gallium(III) nitride (GaN), Mn–In complex (Mn(Ga)–In(Ga)), charge -1, spin 5/2, about Cs symmetry, nucleus: Ga with 4 N at 1.90 to 1.96 Å, 3.16 Å from the atom with the most spin, mean of 2 alike by r²SCAN on HSE06 geometries -> quadrupole coupling eQVzz/h of ⁶⁹Ga -12.2 MHz, net spin on the atom (in its Voronoi cell) 0.012 electrons
β-gallium(III) oxide, vacancy–Ti complex (V(Ga)–Ti(Ga)), charge +1, spin 1/2, on the Ga site with 4 O at a mean 1.84 Å and the Ga site with 4 O at a mean 1.84 Å, about C2 symmetry, nucleus: Ga with 6 O at 1.91 to 2.09 Å, 4.48 Å from the atom with the most spin, mean of 2 alike by DD-PBE0 on HSE06 geometries (remark: the ground state is unsure; may be spin-contaminated) -> quadrupole coupling eQVzz/h of ⁶⁹Ga -14.2 MHz, net spin on the atom (in its Voronoi cell) 0.003 electrons